{"formula": "bare Si(001) slab with the (2×1) reconstruction", "case": "band of the antisymmetric deformation of CH3 bonded to Si (2 modes per cell) at the reacting site after the step SiH3CH3(g) → SiH2CH3* + H* (at the two atoms of one dimer (bare Si and bare Ge)), 2.4 nm² cell", "xc": "rev-vdW-DF2", "remark": "the product may have lower forms", "harmonic vibrational frequency (intensity-weighted average) [cm^-1]": 1398}
{"formula": "α-cristobalite SiO2(101) slab bearing 4.9 single silanols (≡Si-OH) per square nanometer of surface", "case": "band of the C-H stretch of CH2 bonded to C and N (the lower in wavenumber of 2 such; one mode per cell) at the reacting site after the step O-H* + Hf(NEtMe)4 → O-Hf(NEtMe)3* + HNEtMe, 1.6 nm² cell", "xc": "rev-vdW-DF2", "remark": "such values missed their lab check in r2SCAN+rVV10; the product may have lower forms", "harmonic frequency [cm^-1]": 2835}